Calculated properties

Task: estimate the ωB97M-V//r2SCAN+rVV10 result for the reaction O-H* + SiH3(NiPr2) → O-SiH3* + HNiPr2 (first ligand exchange) on monoclinic HfO2(-111) surface, hydroxylated to 2.3 terminal OH nm⁻² and 2.3 bridging OH nm⁻², with 2.3 H2O nm⁻² (periodic surface cell, 1.31 nm²) (remark: not checked against measurements).
Answer: adsorption energy before reaction (negative if bound) -0.80 eV, reaction energy (from the separated reactants to the separated products) -0.21 eV and reaction energy (from the separated reactants to the separated products, at the best site found) -0.98 eV

Q: What does DFT (r2SCAN) give for an O atom (bonded to 1 In, 1 Ga and 2 Zn; 2.76 Å from the defect) at interstitial H (charge -1; as H on metal; nearest metals Zn at 1.6 Å, In at 1.9 Å, Ga at 2.5 Å, Ga at 3.0 Å and Ga at 3.4 Å) in amorphous In-Ga-Zn-O (In:Ga:Zn = 1:1:2) (remark: not checked against measurements; a learned potential made the glass; usually not the lowest form at this charge; includes a lasting rearrangement of the glass; without the cell's charged background, about 0.2 eV higher per unit of positive charge; with the core hole its sign may differ)?
A: The initial-state O 1s binding-energy shift (relative to its element's mean in the defect-free film) is 0.26 eV and the initial-state O 1s binding-energy shift (relative to the same atom without the defect) is -0.04 eV.

Task: estimate the r2SCAN+rVV10 result for the band of the Si-O stretch of O bonded to Hf and Si (mixed with the Hf-O stretch of O bonded to Hf and Si; one mode per cell) at the reacting site before the step Hf-O-H* + Zr(NMe2)4 → Hf-O-Zr(NMe2)3* + HNMe2 (earlier: HfCl4 binds at O-H and loses Cl as HCl, then H2O replaces the grafted group's Cl with OH, releasing HCl (three times)) on α-cristobalite SiO2(101) with 4.9 single silanols per nm² (1.6 nm² cell).
Answer: mean length of the stretching bonds 1.608 Å, Cartesian force constant between the bond's two atoms (along the bond) 26.6 eV/Å² and share of the named motion in the band 51 %

Q: What does r2SCAN+rVV10 give for the reaction Zn* + en(g) → Zn(en)* (en = ethylenediamine) at a top Zn atom (originally bonded to 5 F) on (110) ZnF2 (1.65 nm^2 surface supercell) (remark: not checked against measurements)?
A: The reaction energy of the ligand's uptake is -3.09 eV.

Q: What does DFT (r2SCAN) give for an O atom (bonded to 3 Ga; 3.36 Å from the defect) at interstitial H (charge +1; as a hydroxyl; nearest metals Ga at 2.5 Å, Ga at 2.6 Å, Ga at 2.7 Å, Zn at 2.9 Å and Ga at 2.9 Å) in a-GaZnO (Ga:Zn = 2:1) (remark: not checked against measurements; a learned potential made the glass; includes a lasting rearrangement of the glass; without the cell's charged background, about 0.2 eV higher per unit of positive charge; with the core hole its sign may differ)?
A: The initial-state O 1s binding-energy shift (relative to its element's mean in the defect-free film) is 0.30 eV and the initial-state O 1s binding-energy shift (relative to the same atom without the defect) is 0.31 eV.

Task: estimate the LAK ΔSCF on r2SCAN geometries result for an Al atom (bonded to 1 O at 1.82 Å and 8 Ti at 2.70 to 3.16 Å; bonded to the added O; in the electrode's outer plane) at interstitial O (1.8 Å into the amorphous HfO2 from the electrode's outer plane) in a stack of amorphous HfO2 sandwiched between Ti3AlC(001) electrodes (remark: atoms' shifts narrowly missed their lab check; one small model of the interface; the stack's own moments are left out).
Answer: core-level Al 2p binding energy (from the Fermi level, calibrated to one measured line) 72.69 eV

Task: estimate the ωB97X-D3(BJ) result for the insertion reaction RuOF4 + SiCl2 → RuO(SiCl2F)F3 in the gas phase.
Answer: Ru-F distance (reacting bond in the first reactant) 1.83 Å, Ru-F Mayer bond order (reacting bond in the first reactant) 0.83 and Hirshfeld charge on the Ru in the first reactant 1.00 e

Task: estimate the r2SCAN+rVV10 result for a single Au adatom on Al(111) under 1.5% of biaxial compression (remark: this method missed its lab check on metal adatoms).
Answer: adsorption energy from the free atom (negative if bound) -3.634 eV

Q: What does rev-vdW-DF2 give for SiCl4* scission to SiCl3* + Cl* on Si-terminated IrSi (011) (axis convention b < a < c) precovered by 10.2 P nm⁻² (cell cross-section 1.57 nm^2) (remark: not checked against measurements; the surface itself rearranges; the layer rearranges into a higher form than its reference, and a lower one may exist; an adsorbed state may be short-lived)?
A: The reaction energy (each species adsorbed separately) is 0.14 eV.

Q: What does DFT-PBEsol give for the platinum interstitial in rutile GeO2 (at the global minimum of its migration energy profile) (remark: not checked against measurements)?
A: The relaxation volume (charge +2, Fermi level at the valence band top) is 24.2 Å³ and the relaxation volume (charge +2, Fermi level at the conduction band bottom) is 40.7 Å³.

Task: estimate the hybrid DFT (HSE06) result for a zinc dopant on an aluminum site in ordered AlSb0.5As0.5 [No. 115] (ordered phase of the alloy) (remark: this charge state isn't settled).
Answer: distance from the Zn atom to its nearest neighbour, As (charge +1) 2.44 Å and displacement of the Zn atom from the lattice site (charge +1) 0.20 Å

Task: estimate the ωB97M-V/SMD//B3LYP-D4 with no outer waters result for the aqueous conversion of [Hg(C5H7O2)(H2O)3]⁺ (roughly seesaw, singlet, ligand bound by 1 C) to [Hg(C5H7O2)(H2O)]⁺ (linear, singlet, ligand bound by 1 C) (balanced by liquid water; ligand, in any protonation state: acetylacetonate) (remark: not checked against measurements).
Answer: standard Gibbs energy change at 25 °C -3.6 kJ/mol

Q: What does r2SCAN+rVV10 give for Y,Nb co-doped antipolar orthorhombic Pbca ZrO2 with 6.25% Y and 6.25% Nb on the cation sites (on a (001) polar-phase template at +2% epitaxial strain, in its own energetically favored orientation, one Zr28Y2Nb2O64 quasirandom configuration)?
A: The effective coordination number of O is 3.4 and the mean bond length of O is 2.156 Å.

Task: estimate the r2SCAN+rVV10 result for the etch step CH3F(g) → CH3 (on 1 S) + F (on 1 Zn) (CH3F breaking its C-F bond) on clean ZnS(110) in the B3 (zinc-blende) structure (1.22 nm^2 surface supercell).
Answer: zero-point correction to the activation barrier (from the adsorbed state) -0.03 eV, zero-point correction to the transition-state energy (relative to the separated reactants) 0.01 eV, zero-point correction to the adsorption energy before reaction 0.04 eV and zero-point correction to the reaction energy (from the separated reactants to the product) 0.01 eV

Task: estimate the optB88-vdW on rev-vdW-DF2 geometries result for an ordered monolayer of the phosphonic acid C11H25O4P (R-PO(OH)2 → RPO3H* + H*, R = 11-hydroxyundecyl, H* on a surface anion) on pristine AlN(10-10) (remark: not checked against measurements; a small difference, which magnifies errors; at one density or more, protons moved, so the layer isn't quite the equation's product; at one density or more, the molecules pull a cation off the surface, and may etch it).
Answer: reaction energy per added molecule (on going from 3.24 to 4.32 per nm², negative if favourable) -4.7 eV

Task: estimate the hybrid DFT (HSE06) result for Ga replacing As near the interface between a HfO2 overlayer and GaAs(110) (7.3 Å into the GaAs from interface 1, the upper (110) face of GaAs against HfO2, site bonded to 4 Ga) (remark: one site in one model; this method missed its lab check).
Answer: transition level above valence band of amorphous HfO2 (0/-1) 3.77 eV, transition level below conduction band of amorphous HfO2 (0/-1) 1.78 eV, transition level above valence band of GaAs (-1/-2) 0.67 eV, transition level below conduction band of GaAs (-1/-2) 0.58 eV, transition level above valence band of amorphous HfO2 (-1/-2) 4.07 eV and transition level below conduction band of amorphous HfO2 (-1/-2) 1.49 eV